Calculated properties

Task: estimate the PBEsol on HSE06 geometries result for As on Si's site next to Mg on Si's site in 4H-SiC (space group P63mc) (4H polytype, charge 0, spin 1/2, on the quasi-cubic site of Si and the quasi-cubic site of Si, about C1 symmetry, nucleus: C with 3 Si at 1.85 to 1.87 Å and 1 Mg at 2.17 Å, with the most spin).
Answer: isotropic ¹³C hyperfine coupling constant 26.0 MHz, ¹³C anisotropic hyperfine parameter b (A∥ = a + 2b) 34.8 MHz and Voronoi spin population of the atom 0.374 electrons

Q: What does HSE06 give for As on C's site next to interstitial C in C (space group Fd-3m) (charge +2, spin 1/2, about Cs symmetry, nucleus: C with 3 C at 1.52 to 1.53 Å and 1 As at 1.81 Å, 4.11 Å from the atom with the most spin)?
A: The isotropic ¹³C hyperfine coupling constant is 20.6 MHz, the ¹³C anisotropic hyperfine parameter b (A∥ = a + 2b) is 4.74 MHz, the Voronoi spin population of the atom is 0.036 electrons, the net s-electron spin within the atom's projector augmented-wave sphere is 0.004 electrons and the p-orbital spin population in the atom's PAW sphere is 0.025 electrons.